Calculated properties

| crystal | symmetry | system | measured | method | remark | specific surface energy [J/m2] |
|---|---|---|---|---|---|---|
| TaNbMo3(11-20) | R3m | d_slab = 9.1 Å | - | GGA-PBE | - | 2.65 |
| Ta2AsP(010) | Imm2 | d_slab = 10.1 Å | - | PET-OMat-S (machine-learned potential) | - | 2.46 |
| trigonal strontium digermanide(11-20) | - | d_slab = 6.2 Å | - | PET-OMat-S (machine-learned potential) | - | 0.60 |
| KYS2(11-20) | R-3m | d_slab = 6.1 Å | - | GGA-PBE | - | 0.74 |
| In2AlPSb2(010) | Imm2 | d_slab = 11.0 Å | - | GGA-PBEsol | - | 0.56 |
| rock-salt vanadium carbide(001) | Fm-3m | d_slab = 12.3 Å | VC (Fm-3m): mean surface energy = 1.35 J/m² | DFT-LDA | doubtful: it includes the strain energy of another functional's geometry | 1.72 |
| sudburyite (palladium antimonide) | P63/mmc | (10-10) face, d_slab = 7.2 Å | - | MACE-MPA-0 (machine-learned potential) | - | 0.56 |
| SrGaAl(11-20) | P-6m2 | d_slab = 8.7 Å | - | PET-MAD-S 1.6 (machine-learned potential) | - | 1.11 |
| GaAlO3(11-20) | R3c | d_slab = 7.4 Å | - | PBE+D3 | doubtful: it includes the strain energy of another functional's geometry | 2.01 |
| AgCrSe2 (silver chromium diselenide) | R3m | (11-20) face, d_slab = 5.6 Å | - | GGA-PBE | - | 0.47 |
| Sc2Co(101) | I4/mcm | d_slab = 10.5 Å | - | SevenNet-l3i5 (machine-learned potential) | - | 0.83 |
| TiMo4(110) | I4/m | d_slab = 15.0 Å | - | DFT-LDA | doubtful: it includes the strain energy of another functional's geometry | 3.70 |
| SiC (silicon carbide) | P3m1 | (11-20) face, d_slab = 6.2 Å | SiC (phase not stated): mean surface energy = 2.8 J/m² (ceramic) | GGA-PBE | doubtful: it includes the strain energy of another functional's geometry | 2.52 |
| YSn3(111) | Pm-3m | d_slab = 5.3 Å | - | PET-MAD-S 1.6 (machine-learned potential) | - | 0.56 |
| wurtzite cadmium sulfide(10-10) | P63mc | d_slab = 14.6 Å | - | GGA-PBEsol | doubtful: it includes the strain energy of another functional's geometry | 0.38 |
| α-PbO2-type tin dioxide(001) | Pbcn | d_slab = 10.5 Å | - | GGA-PBEsol | - | 1.57 |